| compound | case | method | remark | result |
|---|---|---|---|---|
| the reaction Al(N(CH3)2)2* + RhCl(CO)2* → Al(N(CH3)2)2Cl* + Rh(CO)2* on Al/Rh-terminated RhAl(110) | - | RPBE//rev-vdW-DF2 | the top lies below the separated reactants or products | activation barrier with respect to the separately adsorbed reactants -0.07 eV |
| reaction Ru(EtCp)(dmpd)* → Ru(dmpd)* + (EtCp)* on Ru(0001) | dmpd: 2,4-dimethylpentadienyl | rev-vdW-DF2 | this method missed its lab check; a lower path, on which other bonds change too, may exist; DFT didn't follow the whole path; the saddle is mainly another motion than the bond's breaking | E_a,app (from the gas-phase reactant) -0.57 eV |